Simulation summary

| compound | case | theory | remark | total energy relative to the ferroelectric orthorhombic phase (Pca21) [meV per formula unit] |
|---|---|---|---|---|
| antipolar orthorhombic (Pbca) ZrO2 with Y on 12.5% of the cation sites and compensating vacancies on 3.12% of the O sites, with the dopants clustered on neighbouring sites | stress-free, Zr28Y4O62 cell | DFT (LDA) | not checked against measurements; the polar phase is strongly distorted | -1.3 |
| P21/c monoclinic ZrO₂ with 6.25% Gd and 3.12% Ge cation-site substitution and 1.56% compensating O-site vacancies | fully relaxed Zr₂₉Gd₂GeO₆₃ supercell, one special quasi-random structure | DFT (LDA) | not checked against measurements | -22.0 |
| monoclinic P21/c HfO₂ doped with 3.12% Sn on the cation sites | fully relaxed Hf₃₁SnO₆₄ supercell, one special quasi-random structure | DFT (r2SCAN) | not checked against measurements | -59.4 |
| Si-substituted ZrO₂ in the antipolar orthorhombic Pbca structure (3.12% of cation sites) with uncompensated vacancies on 1.56% of the O sublattice | fully relaxed Zr₃₁SiO₆₃ supercell, one special quasi-random structure | DFT (r2SCAN) | not checked against measurements | 0.0 |